Simulation summary

Calculations on Al4CuCaGe2 (space group R-3m) with DFT-r2SCAN yield an a-axis lattice constant of 4.108 angstrom, a unit cell dimension c of 31.59 angstrom, a mass density of 3.850 g/cm3 and a mean nearest-neighbour distance of 2.569 angstrom.

With MACE-MPA-0+D3(BJ) (machine-learned potential), we obtain for Mo3SSe5 (space group Cm) a lowest ω_opt(Γ) (< 0 if imaginary) of 92.56 cm⁻¹.

With DFT-HSE06, we obtain for Al2Cu6CoPt3 (space group Cm) a volume of 13 Å³/atom.

With GW (G₀W₀@r2SCAN), we obtain for C4H20B4Cl2N2O6 (space group P-1) a calculated band gap Eg of 7.2 eV.

Calculations on LiAgCrO4 (space group I-4) (+1.2% uniaxial strain along [001]) with DFT-PBEsol yield a median optical transition energy E_med of 4.172 eV, an E(ε) − E(0) of 0.137 meV/atom and a σ (uniaxial, tension positive) of 0.286 GPa.

With DFT-PBEsol, we obtain for Sr2Ba2Mg2P2BiSb (space group Cm) a conduction-band effective mass of 0.17 m₀.

With LMBJ, we obtain for BiScO4 (space group Cmmm) (at 2 GPa) a calculated band gap Eg of 2.1 eV.

With DFT-PBEsol, we obtain for Al4CuCo2Ni (space group R-3m) a R(589 nm) of 41.35 %, an index of refraction n for 589 nm light of 2.627, an imaginary refractive index (589 nm) of 2.182, an index of refraction n for 193 nm light of 1.617 and an imaginary refractive index (193 nm) of 2.412.

Calculations on Co6LiZnGa4 (space group I4/mmm) (-0.5% biaxial strain in the (100) plane) with DFT-r2SCAN yield a volume of 11 Å³/atom.

Calculations on barium molybdate (space group I41/amd) with DFT-PBEsol yield an isotropic shear modulus μ (Hill approximation) of 15.04 GPa, a VRH Young's modulus of 41.48 GPa, an elastic constant C11 of 100.7 GPa, an elastic constant C12 of 19.68 GPa and an elastic constant C13 of 35.52 GPa.

With DFT-PBEsol, we obtain for In2Ga3Al3As8 (space group P3m1) (P3m1 order with 0% unlike pairs) a ΔE relative to the P3m1 ordered structure (20% unlike pairs) of -1.342 meV/atom.

Calculations on ScAsS4 (space group I-4) with DFT-PBEsol yield a mass density of 2.938 g/cm3, a mean nearest-neighbour distance of 2.238 angstrom, an a-axis lattice constant of 6.023 angstrom, a unit cell dimension c of 7.733 angstrom and a mean distance between the scandium site and the 4 closest atoms of 2.496 angstrom.

Calculations on AlGa2InSb4 (space group Fmm2) with DFT-PBEsol yield a volume of 30 Å³/atom.

With LAK, we obtain for Sc3As2Te (space group P-3m1) a volume of 23 Å³/atom.

Calculations on VWTa2S8 (space group Imm2) (at 0.5 GPa) with PBEsol+DMFT yield a calculated band gap Eg of 0.0 eV.

Calculations on Hf2SnSSe5 (space group P3m1) with r2SCAN+rVV10 (remark: doubtful: it includes the strain energy of another functional's geometry) yield a ΔHf of -1.2 eV per atom.